DFT results

[ωB97X-D3(BJ)] the gas-phase insertion MoBr4 + SiCl2 → Mo(SiBrCl2)Br3: Mo···Br distance for the cleaved bond in the product = 3.79 angstrom, Mayer bond order (MBO) of the cleaved Mo–Br bond in the product = 0.06, d(Mo–Si) of the new bond in the product = 2.43 angstrom, BO_Mayer(Mo–Si) of the new bond in the product = 1.02, d(Si–Br) of the new bond in the product = 2.20 angstrom, BO_Mayer(Si–Br) of the new bond in the product = 1.18